First-principles data

Compound	Case	Functional	Remark	¹⁷O NMR quadrupolar coupling parameter C_Q [MHz]	Quadrupolar asymmetry
a-InGaZnO4 (low density, 5.53 g/cc)	O atom (neighbours Ga at 1.81 Å (which has 5 O), Zn at 1.92 Å (4 O), Zn at 1.93 Å (4 O); 3.36 Å from the defect) at an O vacancy (charge 0; the missing O was bonded to 2 In and 1 Ga; nearest metals Ga at 1.2 Å, In at 1.8 Å, In at 2.6 Å, Ga at 3.3 Å and Zn at 3.6 Å)	HSE06 on r2SCAN geometries	such values missed their lab check; a learned potential made the glass; the sign means little, as η is near 1	3.75	0.97